Computed values

Cd7S6Se in R3m (-1% biaxial strain in the (0001) plane) was studied in PET-OMAD-S (machine-learned potential), where its energy relative to the unstrained cell equals 1.513 meV/atom and its mean in-plane stress, positive in tension equals -0.958 GPa.

MnCo in P-6m2 (+3% uniaxial strain along [0001]) was studied in MEAM (force field), where its energy relative to the unstrained cell equals 5.806 meV/atom and its uniaxial stress, positive in tension equals 5.401 GPa.